{"compound": "orthorhombic AlGaN2(010) [wurtzite (10-10)]/cubic PbSe(100)", "method": "r2SCAN+rVV10 with HSE06 band edges", "valence-band offset (AlGaN2 minus PbSe) [eV]": -1.72, "conduction-band offset (AlGaN2 minus PbSe) [eV]": 2.36}
{"compound": "cubic cadmium(II) selenide", "space_group": "F-43m, no. 216", "method": "HSE06", "hole Fermi surface complexity factor (HSE06)": 1.9, "minimum effective mass of holes over all directions at the HSE06 level [m₀]": 0.70, "largest principal hole effective mass (HSE06) [m₀]": 0.70, "minimum vertical separation between the two highest valence bands near the VBM (HSE06) [eV]": 0.00, "assured HSE06 complexity factor for holes": 1.9, "assured hole density-of-states effective mass (HSE06) [m₀]": 1.06}